Computed values

| Formula | Space group | Functional | Energy spacing of the two uppermost valence bands [eV] |
|---|---|---|---|
| pavonite (AgBi3S5) | - | r2SCAN | 0.28 |
| SrHgSiS4 | Ama2 | r²SCAN+rVV10 | 0.07 |